Computed values

Within PBEsol+D3, neutral antisite sodium on the bismuth sublattice (11-fold site) in Bi2Na5Cs in P3m1, trigonal (32-atom cell) is found to have a theoretical energy gap between occupied and unoccupied states of 0.000 eV. Within HSEsol, the (10-10) surface plane of ZnCd5Te6 in P31m, trigonal (13.6 Å film) is found to have a CBM depth below vacuum of 3.7 eV. Within rVV10, a 2D slab of vanadium(IV) oxybromide in Immm, orthorhombic (2 layers) is found to have a work function Φ of 6.1 eV. Within PBEsol, rubidium substituting for potassium in KH3O2 in P21/c, monoclinic (1 in 8) (remark: doubtful: the cell isn't fully relaxed) is found to have a substitution energy of 0.1 eV. GaCdPd6 in P-6m2, hexagonal was studied in HSE06, where its theoretical bandgap energy equals 0.0 eV. Within PET-OMAD-S (machine-learned potential), CaPtZn3 in Cmcm (remark: without LO-TO splitting) is found to have a highest optical phonon frequency at Γ of 226 cm⁻¹. Within PBEsol, the (0 0 1) surface plane of InAg8Au2 in C2/m, monoclinic (12.5 Å film) is found to have a mean density of states in a window of roughly ±0.2 eV centred on EF of 0.279 states/eV per atom. A (110) film of CaNbRh2 (about 9 Å thick (on the ordered crystal's own axes)) was studied in HSE06, where its mean density of states in a window of roughly ±0.2 eV centred on EF equals 0.550 states/eV per atom.